Calculated properties

We ran G0W0 from r²SCAN on GeSi7 (space group I-42m) (start: r²SCAN) and found that its minimum over k of Ec(k) − Ev(k) in r2SCAN-based G0W0 is 1.37 eV and its lowest direct bandgap relative to the fundamental bandgap (one-shot GW from r2SCAN) is 0.13 eV. We ran G0W0 from r²SCAN on rhombohedral lithium indium oxide (space group R-3m) and found that its minimum over k of Ec(k) − Ev(k) in r2SCAN-based G0W0 is 4.71 eV and its lowest direct bandgap relative to the fundamental bandgap (one-shot GW from r2SCAN) is 0.13 eV.